| crystal | symmetry | functional | energy of mixing from BN and InN in the F-43m structure [meV/atom] |
|---|---|---|---|
| In3BN4 | P-43m | DFT-PBEsol | 298.7 |